{"compound": "In2Zn", "space_group": "Fm-3m", "method": "LDA+SOC", "density of states N(E) averaged over approximately EF ± 0.2 eV [states/eV per atom]": 0.368}
{"compound": "Cr2HgN", "space_group": "Pmmn", "method": "DFT-PBEsol", "density of states N(E) averaged over approximately EF ± 0.2 eV [states/eV per atom]": 0.732, "near-EF spin polarization [%]": -13.82}
{"compound": "Al4FeMn3", "space_group": "P4/mmm", "system": "-3% [001] uniaxial strain", "method": "DFT-PBEsol", "density of states N(E) averaged over approximately EF ± 0.2 eV [states/eV per atom]": 0.824, "near-EF spin polarization [%]": -71.61, "largest atomic spin magnetic moment [μB]": 2.009, "E_MAE (easy axis > 0) [meV/atom]": 0.103, "MAE per unit volume (positive for easy-axis anisotropy) [MJ/m³]": 1.365, "element-resolved orbital moment for the most magnetic element [μB]": 0.048}
{"compound": "CoFe2Ni3Pt2", "space_group": "Pmmm", "system": "under 16 GPa", "method": "AM05", "density of states N(E) averaged over approximately EF ± 0.2 eV [states/eV per atom]": 0.729, "near-EF spin polarization [%]": -39.19, "largest atomic spin magnetic moment [μB]": 2.845}
{"compound": "mercuric oxide", "space_group": "P63mc", "method": "r2SCAN+D3(BJ)", "remark": "doubtful: it relaxed to a cell whose proportions differ from the given one's by over 8%", "density of states N(E) averaged over approximately EF ± 0.2 eV [states/eV per atom]": 0.183, "average vF [10⁵ m/s]": 1.695, "E − E(Pnma) [meV/atom]": 137.1}
{"compound": "CuNb3Ru4", "space_group": "I4/mmm", "method": "hybrid DFT (HSE06)", "density of states N(E) averaged over approximately EF ± 0.2 eV [states/eV per atom]": 0.194}
{"compound": "Mo4W5", "space_group": "C2/m", "system": "-3% (001) biaxial strain", "method": "LDA (VWN)", "density of states N(E) averaged over approximately EF ± 0.2 eV [states/eV per atom]": 0.551}
{"compound": "chrome carbide", "space_group": "Cmcm", "method": "DFT (r2SCAN)", "density of states N(E) averaged over approximately EF ± 0.2 eV [states/eV per atom]": 0.673}
{"compound": "Co2PtNiSi2", "space_group": "P-4m2", "method": "rSCAN", "density of states N(E) averaged over approximately EF ± 0.2 eV [states/eV per atom]": 0.537}
{"compound": "Sn3Y", "space_group": "Cmcm", "system": "under 2 GPa", "method": "hybrid DFT (HSE06)", "density of states N(E) averaged over approximately EF ± 0.2 eV [states/eV per atom]": 0.313, "GH [GPa]": 41.14, "modulus of elasticity (Hill average) [GPa]": 103.5, "Poisson's ratio (Hill)": 0.258, "aggregate compressional wave velocity VP [km s⁻¹]": 4.187, "vt (polycrystal) [km s⁻¹]": 2.393}
{"compound": "T′-lanthanum cuprate", "space_group": "I4/mmm", "system": "+1.6% (100) biaxial strain", "method": "DFT-PBEsol", "density of states N(E) averaged over approximately EF ± 0.2 eV [states/eV per atom]": 0.117, "energy difference ΔE with respect to the unstrained lattice [meV/atom]": 4.000, "average of the two in-plane principal stresses (tension taken as positive) [GPa]": 3.110}
{"compound": "MgOSc3", "space_group": "Pm-3m", "method": "vdW-DF3-opt2", "density of states N(E) averaged over approximately EF ± 0.2 eV [states/eV per atom]": 0.565}
{"compound": "MgLuCu2", "space_group": "Cmcm", "method": "r2SCAN-L", "density of states N(E) averaged over approximately EF ± 0.2 eV [states/eV per atom]": 0.516}
{"compound": "Hf2SnS5Te", "space_group": "P3m1", "method": "HSE12s", "remark": "doubtful: the average over energy may be far from the value at the Fermi level itself, and can even change the other way", "density of states N(E) averaged over approximately EF ± 0.2 eV [states/eV per atom]": 0.092}
{"compound": "AlC2Fe6Sn", "space_group": "Fm-3m", "method": "r2SCAN+rVV10", "density of states N(E) averaged over approximately EF ± 0.2 eV [states/eV per atom]": 0.701, "near-EF spin polarization [%]": -44.92, "largest atomic spin magnetic moment [μB]": 2.057}
{"compound": "PSc2Se", "space_group": "Pmmn", "system": "under biaxial strain of +1.5% in the (001) plane, other dimensions fixed", "method": "hybrid DFT (HSE06)", "density of states N(E) averaged over approximately EF ± 0.2 eV [states/eV per atom]": 0.273, "energy difference ΔE with respect to the unstrained lattice [meV/atom]": 6.355, "average of the two in-plane principal stresses (tension taken as positive) [GPa]": 3.350}